DFT results

the gas-phase abstraction ReF6 + H → ReF5 + HF; ωB97X-D3(BJ); Hirshfeld charge on the Re in the first product: 0.89 e; H-F distance (new bond in the second product): 0.93 Å; H-F Mayer bond order (new bond in the second product): 0.97